Relaxed structures from a DFT study of La on Hf's site next to Y on Hf's site in HfZrO4 (Pc); polar orthorhombic phase, Hf and Zr in alternate (001) planes

They can include metastable forms, forms that only their symmetry keeps from distorting, and reference structures, such as a clean host or a free molecule. Many lattices were held, and may come from another functional. Learned potentials proposed many of the starting structures, and made any amorphous part.

A supercell with the defect (22 Hf, 1 La, 96 O, 1 Y and 24 Zr atoms, charge -1, net moment 1 μB), relaxed in HSE06:
144
Lattice="-5.2731 -10.1022 5.0861 -5.25 5.0511 -10.1482 5.2808 -5.0511 -10.1641" pbc="T T T"
Zr -0.142 -1.203 -17.739
O -1.354 -4.846 -16.506
O -1.387 0.193 -16.447
O -0.711 -2.193 -15.933
Hf 0.204 -3.881 -15.252
Hf -2.401 -6.196 -15.246
Hf -2.439 -1.175 -15.208
O -3.823 -5.237 -13.975
O -1.189 -4.843 -13.972
O -3.815 -0.174 -13.959
O -1.187 0.195 -13.944
O -1.9 -7.231 -13.451
O 0.698 -2.871 -13.456
O -4.54 -2.87 -13.414
O -1.934 -2.165 -13.407
O -4.459 -7.862 -13.137
Zr -0.161 -6.246 -12.717
Zr -2.777 -3.868 -12.686
Zr 2.449 -3.891 -12.742
Zr -0.159 -1.176 -12.688
Zr -2.782 1.192 -12.661
Zr -2.768 -8.908 -12.641
Zr -5.443 -6.195 -12.623
O 3.754 -4.99 -11.504
O -4.036 -10.296 -11.372
O -1.393 -9.927 -11.406
O 1.181 -5.312 -11.43
O -4.024 -5.227 -11.388
O -1.411 -4.871 -11.415
O -4.044 -0.187 -11.408
O -1.437 0.176 -11.399
O 1.93 -3.015 -10.954
O -0.73 -7.254 -10.886
O -3.342 -2.859 -10.866
O -5.971 -2.205 -10.879
O -0.694 -2.196 -10.872
O -5.963 -7.204 -10.768
O -3.334 2.167 -10.821
O -3.296 -7.951 -10.736
Hf 0.187 -8.915 -10.19
Hf 2.783 -6.262 -10.154
Hf 0.192 -3.912 -10.181
Hf -2.458 -11.283 -10.147
Hf -5.078 -8.918 -10.135
Hf -2.445 -6.226 -10.129
Hf -5.075 -3.873 -10.129
Hf -2.447 -1.182 -10.148
Hf -5.079 1.176 -10.14
O -3.837 -10.296 -8.866
O -1.221 -9.886 -8.925
O 1.382 -5.257 -8.896
O -3.83 -5.234 -8.878
O -6.457 -4.866 -8.865
O -1.197 -4.869 -8.881
O -3.836 -0.2 -8.892
O -6.459 0.165 -8.893
O -1.236 0.193 -8.892
O 3.94 -4.998 -8.804
O -1.913 -12.285 -8.359
O 0.694 -7.936 -8.369
O 3.34 -7.293 -8.36
O 0.786 -2.802 -8.437
O -7.165 -2.182 -8.373
O -4.571 -7.925 -8.307
O -7.211 -7.213 -8.301
O -1.94 -7.207 -8.303
O -4.543 -2.879 -8.34
O -1.909 -2.184 -8.349
O -4.572 2.155 -8.321
Zr -0.111 -11.211 -7.749
Zr -2.835 -8.899 -7.612
Zr 2.485 -8.927 -7.618
Zr -0.158 -6.258 -7.599
Zr -5.425 -6.218 -7.595
Zr -8.03 -3.87 -7.6
Zr -2.772 -3.874 -7.603
Zr 2.467 -3.91 -7.607
Zr -5.402 -1.186 -7.612
Zr -0.158 -1.163 -7.614
Zr -2.788 1.183 -7.624
O -4.138 -10.196 -6.352
O 1.274 -10.25 -6.383
O -1.323 -9.873 -6.359
O -9.205 -5.328 -6.375
O -4.028 -5.239 -6.332
O 1.218 -5.236 -6.33
O -1.4 -4.877 -6.328
O -6.633 -4.831 -6.317
O -4.014 -0.185 -6.348
O -1.397 0.189 -6.345
O -0.686 -11.843 -5.859
O -8.49 -2.774 -5.876
O -3.346 -7.913 -5.774
O 1.912 -7.894 -5.795
O -0.717 -7.265 -5.773
O -6.001 -7.219 -5.788
O -3.334 -2.867 -5.798
O 1.914 -2.858 -5.796
O -0.713 -2.205 -5.817
O -5.916 -2.15 -5.773
O -3.352 2.189 -5.794
Hf 0.192 -8.959 -5.059
Hf -7.736 -6.197 -5.06
Hf -2.449 -6.23 -5.064
Hf -5.078 -3.868 -5.068
Hf 0.184 -3.87 -5.064
Hf -2.438 -1.184 -5.085
La 0.067 -13.848 -5.045
Y -2.645 -11.288 -4.98
Hf -5.13 -8.882 -5.044
O -3.824 -5.21 -3.826
O -6.464 -4.863 -3.807
O -1.188 -4.875 -3.819
O -3.853 -0.206 -3.84
O -1.2 0.165 -3.837
O -3.962 -10.167 -3.705
O -1.224 -9.851 -3.738
O -9.074 -5.265 -3.722
O -4.562 -7.849 -3.271
O -7.197 -7.234 -3.252
O -4.561 -2.883 -3.254
O 0.697 -2.874 -3.265
O -1.924 -2.203 -3.307
O -1.798 -12.406 -3.216
O -1.945 -7.191 -3.241
Zr -2.8 -8.883 -2.501
Zr -5.437 -6.213 -2.525
Zr -0.149 -6.236 -2.541
Zr -2.78 -3.874 -2.548
Zr -0.157 -1.181 -2.522
O -4.042 -5.238 -1.274
O -1.406 -4.868 -1.267
O -4.05 -10.289 -1.225
O -1.435 -9.91 -1.211
O -3.366 -7.9 -0.689
O -5.989 -7.234 -0.687
O -3.358 -2.89 -0.722
O -0.727 -2.207 -0.71
Hf -2.476 -11.281 0.035
Hf -5.098 -8.93 0.02
Hf -2.432 -6.227 -0.01
O -3.839 -5.229 1.224
O -3.851 -10.263 1.261
O -4.591 -7.932 1.849
